DFT results

MS-PBEl predicts that the lead tin oxide Pb3Sn2O7 (space group R-3c) (remark: doubtful: it includes the strain energy of another functional's geometry) has a formation enthalpy of -1.14 eV per atom.

HSE predicts that CdZnTe2 (space group Pna21) has a formation enthalpy of -0.59 eV per atom.

r²SCAN gives SrSnSe2 (space group Cm) a formation enthalpy of -1.40 eV per atom.

GGA-PBEsol predicts that Ti5Ir4Al (space group P4/mmm) has a formation enthalpy of -0.71 eV per atom.

r²SCAN predicts that Zr4Ir3RhPt4Zn4 (space group P-43m) has a formation enthalpy of -0.81 eV per atom.

GGA-PBEsol gives Fe6CoPt2Mn intermetallic (space group P4mm) a formation enthalpy of -0.04 eV per atom.

rev-vdW-DF2 predicts that the yttrium zirconium arsenide Y3ZrAs4 (space group Cmmm) has a formation enthalpy of -1.51 eV per atom.

AM05 predicts that CoAg3 intermetallic (space group Pm-3m) has a formation enthalpy of 0.39 eV per atom.

DFT-LDA gives the tantalum indium tin carbide Ta4InSnC2 (space group P-6m2) (remark: doubtful: it includes the strain energy of another functional's geometry) a formation enthalpy of -0.45 eV per atom.

GGA-PBEsol predicts that Ti3Cu2Al intermetallic (space group P4/mmm) has a formation enthalpy of -0.19 eV per atom.

MACE-MPA-0 (machine-learned potential) predicts that CuNi2In2 intermetallic (space group P-3m1) has a formation enthalpy of -0.07 eV per atom.

DFT-LDA predicts that HfTaS2Se2 (space group C2/m) (remark: doubtful: it includes the strain energy of another functional's geometry) has a formation enthalpy of -1.22 eV per atom.

optPBE-vdW gives YCrFeCoC (space group Pmmm) (remark: doubtful: it includes the strain energy of another functional's geometry) a formation enthalpy of 0.01 eV per atom.

r²SCAN predicts that the rubidium chromium tin selenide RbCrSnSe4 (space group P1) (ordered, space group P1, 67% unlike pairs) has a formation enthalpy of -0.87 eV per atom.

DFT-LDA predicts that Cu3VS3Te (space group R3m) has a formation enthalpy of -0.59 eV per atom.

SevenNet-0 (machine-learned potential) predicts that FeIrNiGa intermetallic (space group F-43m) has a formation enthalpy of -0.30 eV per atom.